Computed values

YAlGe (Cmcm, #63) was studied in r2SCAN meta-GGA, where its ħω_ph at 50% of cumulative ρ(77 K) equals 16 meV. BaLa2Ta2N6 (I4/mmm, #139) (calculated at 300 K) was studied in r2SCAN meta-GGA, where its third-order force as a percentage of the second-order force for classical thermal displacements equals 14, its four-phonon scattering as a percentage of all scattering of heat-carrying phonons equals 14 and its coherences' conductivity κC as a percentage of total lattice thermal conductivity equals 6. Within r²SCAN+U, Mg6CoMnO8 (P4/mmm, #123) (calculated at 300 K) is found to have a median mean free path (MFP) of heat-conducting phonons of 130 nm, a median phonon group velocity (heat-carrying modes) of 5.2 km s⁻¹ and a thermal-conductivity-weighted median phonon lifetime of 26 ps. 3R-copper scandium oxide was studied in r2SCAN meta-GGA, where its explicit (electron-phonon) part of the temperature derivative of the energy gap at 300 K equals -0.28 meV/K, its zero-point vibrational correction to the bandgap without lattice expansion equals -231 meV and its constant-volume vibrational band-gap renormalisation at 300 K equals -274 meV.